We ran transition-state theory on ωB97M-V//r²SCAN+rVV10 on (cyclopentadienyl)trimethoxohafnium adsorbed on a full inhibitor layer of acetic acid (bound by AcOH + OH* → C2H3O2* + H2O; 3.4 per nm²) on amorphous SiO2 with 4.1 OH per nm² (1.45 nm² cell) (remark: not checked against measurements; one patch of a glass that a learned potential made; the slab has a lower form; with estimated vibrations) and found that its log10 of the rate constant of molecular desorption in s⁻¹ (150 °C) is 12.9.